First-principles data

| Crystal | Case | Method | Remark | Result |
|---|---|---|---|---|
| reaction Ir(C2H4)2(Cp)* → Ir(C2H4)2* + (Cp)* on Ir(111) precovered with 1.9 (Cp) per nm² | 1.61 nm² cell | rev-vdW-DF2 | this method missed its lab check on clean surfaces' barriers; the layer has a lower arrangement that the search missed; the path may rise further; any barrier to entering the layer is left out; only an estimate, as no saddle converged | transition-state energy referenced to the vapor-phase reactant 0.02 eV |
| elementary step MoO₂F₂* → MoOF₂* + O* on F-covered Mo(110) with 10.7 preadsorbed F atoms per nm² | 1.12 nm² cell | rev-vdW-DF2 | this method missed its lab check on clean surfaces' barriers; the layer has a lower arrangement that the search missed; the layer rearranges into a higher form than its reference, and a lower one may exist; only an estimate, as no saddle converged | transition-state energy referenced to the vapor-phase reactant -2.82 eV |
| reaction SiH2I2* → SiH2I* + I* on Si-terminated IrSi(011) (axes b < a < c) precovered with 2.5 CH2CHCH2 per nm² | 1.57 nm² cell | rev-vdW-DF2 | this method missed its lab check on clean surfaces' barriers; any barrier to entering the layer is left out; the saddle is mainly another motion than the bond's breaking | transition-state energy referenced to the vapor-phase reactant 0.28 eV |
| CH₃OH* → CH₃O* + H* on Ru(0001) at a MeCp precoverage of 1.9 nm⁻² | 1.59 nm² cell | optB88-vdW//rev-vdW-DF2 | the same calculation in rev-vdW-DF2 missed its lab check on clean surfaces' barriers; any barrier to entering the layer is left out | transition-state energy referenced to the vapor-phase reactant -0.02 eV |
| dissociation of adsorbed C₂H₂ into CHC* and H* on the Ru/Si-terminated (110) surface of CsCl-type RuSi at an extra Si precoverage of 14.4 nm⁻² | 0.97 nm² cell | r2SCAN+rVV10//rev-vdW-DF2 | the same calculation in rev-vdW-DF2 missed its lab check on clean surfaces' barriers; the barrier may be too high, as the path starts above the reactants' lowest state; the surface itself rearranges; the barrier may be too low, as DFT didn't follow the whole path | transition-state energy referenced to the vapor-phase reactant -0.67 eV; E_TS(covered) − E_TS(clean), both relative to the gas phase 0.10 eV |
| the reaction WO2Cl2* → WO2Cl* + Cl* on Si-terminated tetragonal WSi2(112) precovered with 12.1 O per nm² | 1.24 nm² cell | optB88-vdW//rev-vdW-DF2 | the same calculation in rev-vdW-DF2 missed its lab check on clean surfaces' barriers; the saddle has no imaginary mode on a rigid slab; the surface itself rearranges; the layer rearranges into a higher form than its reference, and a lower one may exist; may include a further rebuilding of the surface | transition-state energy referenced to the vapor-phase reactant -0.13 eV; E_TS(covered) − E_TS(clean), both relative to the gas phase 2.10 eV |
| MoF₅(ads) → MoF₄(ads) + F(ads) on Mo₃Si(110) (Si termination, Si precoverage 17.7 nm⁻²) | 1.35 nm² cell | RPBE//rev-vdW-DF2 | the barrier may be too high, as the path starts above the reactants' lowest state; the surface itself rearranges; the search may have missed a lower arrangement of the layer; the barrier may be too low, as DFT didn't follow the whole path | transition-state energy referenced to the vapor-phase reactant -0.43 eV; E_TS(covered) − E_TS(clean), both relative to the gas phase 0.94 eV |
| surface reaction SiCl₄(ads) → SiCl₃(ads) + Cl(ads) on Co/Si-terminated CoSi(100) initially covered with CO at 3.4 per nm² | 1.17 nm² cell | optB88-vdW//rev-vdW-DF2 | the same calculation in rev-vdW-DF2 missed its lab check on clean surfaces' barriers; any barrier to entering the layer is left out; DFT didn't follow the whole path | transition-state energy referenced to the vapor-phase reactant -0.42 eV |
| the reaction MoH2Cp2* → MoH2(Cp)* + (Cp)* on Si-terminated tetragonal MoSi2(112) precovered with 6.1 Cl per nm² | 1.65 nm² cell | r2SCAN+rVV10//rev-vdW-DF2 | the same calculation in rev-vdW-DF2 missed its lab check on clean surfaces' barriers; the surface itself rearranges; the layer rearranges into a higher form than its reference, and a lower one may exist; the search may have missed a lower arrangement of the layer; may include a further rebuilding of the surface; DFT didn't follow the whole path | transition-state energy referenced to the vapor-phase reactant 1.75 eV |
| the reaction RuCl4* → RuCl3* + Cl* on Al-terminated RuAl(100) precovered with 4.7 C2H5 per nm² | 1.07 nm² cell | optB88-vdW//rev-vdW-DF2 | the same calculation in rev-vdW-DF2 missed its lab check on clean surfaces' barriers; the barrier may be too high, as the path starts above the reactants' lowest state; the layer rearranges into a higher form than its reference, and a lower one may exist | transition-state energy referenced to the vapor-phase reactant -3.88 eV; E_TS(covered) − E_TS(clean), both relative to the gas phase 2.59 eV |
| reaction SiH₃CH₃* → SiH₂CH₃* + H* on Si-terminated CoSi₂(111) precovered with 1.8 PF₃ per nm² | 1.12 nm² cell | rev-vdW-DF2 | this method missed its lab check on clean surfaces' barriers; any barrier to entering the layer is left out | transition-state energy referenced to the vapor-phase reactant 0.14 eV |
| surface reaction CH₃CCH(ads) → CH₃CC(ads) + H(ads) on Al/Ni-terminated NiAl(110) initially covered with Al(CH₃) at 5.3 per nm² | 0.94 nm² cell | optB88-vdW//rev-vdW-DF2 | the same calculation in rev-vdW-DF2 missed its lab check on clean surfaces' barriers; the layer rearranges into a higher form than its reference, and a lower one may exist; any barrier to entering the layer is left out | transition-state energy referenced to the vapor-phase reactant 0.05 eV |
| SiHCl₃* → SiCl₃* + H* on Si-terminated C54-TiSi₂(111) with preadsorbed N(CH₃)₂ at 3.7 nm⁻² | 1.36 nm² cell | RPBE//rev-vdW-DF2 | the barrier may be too high, as the path starts above the reactants' lowest state; the layer rearranges into a higher form than its reference, and a lower one may exist; DFT didn't follow the whole path | transition-state energy referenced to the vapor-phase reactant 2.16 eV |
| the reaction Cu(P(CH3)3)(acac)* → Cu(acac)* + P(CH3)3* on Al-terminated θ-CuAl2(001) precovered with 15.9 Al per nm² | 1.83 nm² cell, acac: acetylacetonate | optB88-vdW//rev-vdW-DF2 | the same calculation in rev-vdW-DF2 missed its lab check on clean surfaces' barriers | transition-state energy referenced to the vapor-phase reactant -2.59 eV |
| dissociation of adsorbed SiH₃Cl into adsorbed SiH₂Cl and H on the F-covered, Si-terminated NbSi₂(101̄2) surface (16.3 F nm⁻²) | 1.53 nm² cell | RPBE//rev-vdW-DF2 | the layer has a lower arrangement that the search missed; the surface itself rearranges; the layer rearranges into a lower form than its reference; may include a further rebuilding of the surface; only an estimate, as no saddle converged | transition-state energy referenced to the vapor-phase reactant 2.07 eV; E_TS(covered) − E_TS(clean), both relative to the gas phase 2.26 eV |
| reaction AlH(CH₃)₂* → AlH(CH₃)* + CH₃* on Al/Rh-terminated RhAl(110) precovered with 11.9 F per nm² | 1.01 nm² cell | RPBE//rev-vdW-DF2 | the layer has a lower arrangement that the search missed; the surface itself rearranges; may include a further rebuilding of the surface | transition-state energy referenced to the vapor-phase reactant -1.63 eV |